DFT results

vacancy-compensated Tb-doped Pca2₁ Hf0.5Zr0.5O2, Tb on 6.25% of cation sites and vacancies on 1.56% of O sites, σ = 0, Hf15Zr15Tb2O63 SQS (one configuration), lowest path found for P reversal of 32 f.u., no constraint on the path; LDA (remark: not checked against measurements); switching barrier Eb 34.9 meV per formula unit
cation-codoped polar orthorhombic HfO2 containing Al (6.25% of cation sites) and Mo (3.12% of cation sites), fully relaxed, one Hf29Al2MoO64 SQS, uniform shift-across (SA) switching path through Pbcm, O passing through the cation planes; HSE06 on r2SCAN+rVV10 geometries (remark: not checked against measurements); switching barrier Eb 186.8 meV per formula unit